DFT results

With r2SCAN, we obtain for FeCu$_4$Se$_3$S [Cm] a volume per atom of 18.5 Å³/atom.
Calculations on Eu$_2$H$_3$Br [P$\bar{3}$m1] with PBEsol yield a volume per atom of 15.6 Å³/atom.
With r2SCAN+D3(BJ), we obtain for Ti$_2$NbTe$_6$ [C2/m] a volume per atom of 27.7 Å³/atom.
Calculations on K$_3$H$_2$F [P$\bar{3}$m1] with SevenNet-0 (machine-learned potential) yield a volume per atom of 21.8 Å³/atom.
With r2SCAN+rVV10+SOC, we obtain for TaPtZn2 [P4mm] a volume per atom of 14.8 Å³/atom.
With PET-OMat-S (machine-learned potential), we obtain for Ir2PtNiSi4 [Amm2] a volume per atom of 13.5 Å³/atom.
With SevenNet-0 (machine-learned potential), we obtain for MgCdZr6 [Cmmm] a volume per atom of 22.5 Å³/atom.
Calculations on SrRh$_2$Bi$_2$ [P2$_1$/m] with PBEsol yield a volume per atom of 23.7 Å³/atom.
Calculations on Mn$_6$Fe$_3$Co$_2$Ge [Cmmm] with PBEsol yield a volume per atom of 11.2 Å³/atom.
With PBEsol, we obtain for As$_4$Se$_3$O$_4$ [Amm2] a volume per atom of 15.8 Å³/atom.
With GAM, we obtain for NaAg3ZrSe3S [R3m] a volume per atom of 29.8 Å³/atom.
With HSE06, we obtain for Mg$_4$Zr$_4$Pd$_7$Pt [Cm] a volume per atom of 17.8 Å³/atom.
Calculations on Sc$_2$ZrCo$_3$ [P4/mmm] with PBEsol yield a volume per atom of 15.0 Å³/atom.
Calculations on Sc$_2$InS [R3m] with MACE-MPA-0 (machine-learned potential) yield a volume per atom of 21.1 Å³/atom.
Calculations on Y$_2$FeAl$_6$ [Fm$\bar{3}$m] with HSE06 (remark: doubtful) yield a volume per atom of 18.7 Å³/atom.
With r2SCAN, we obtain for CeHg$_3$ [P6$_3$/mmc] (remark: doubtful) a volume per atom of 25.3 Å³/atom.